Computed values

The point defect C_N (site 5 of 8) in monoclinic GeSi5N8 (Pm) (doped with 6.25% carbon) was studied in mBJ, where its theoretical energy gap between occupied and unoccupied states equals 2.569 eV.
Within PBEsol, rhombohedral In5P4Sb(11-20) (R3m) (8.5 Å thick film) is found to have an ionization potential of 5.02 eV.
AlBN2 (P3m1) was studied in PET-OMAD-S (machine-learned potential), where its E_form equals -1.06 eV per atom.
Within PBE, the (11-20) surface of Na3Li3Sb2 (P3m1) (12.7 Å film) is found to have an ionization potential of 3.56 eV.
Within PBE, Cu substituting for Ni (site 2 of 5) in MnFe2Co2Ni7 (Pmmm) (7.14% Cu) is found to have a lattice parameter along the a axis of 3.544 Å, a unit-cell edge length b of 3.611 Å, a lattice parameter c of 10.55 Å, a mean dopant-site bond length (CN = 12) of 2.542 Å and a relative change in volume per atom of 0.630 %.
Within PBE, cubic Zn4Te3S (P-43m) is found to have an E_form of -0.54 eV per atom.
HfTiB4 (Immm) was studied in PET-OMAD-S (machine-learned potential), where its bulk modulus K equals 235 GPa.
monoclinic Ge2Sb2Te5(010) (Cm) (12.0 Å thick film) was studied in PW91, where its E_vac − E_CBM equals 4.12 eV.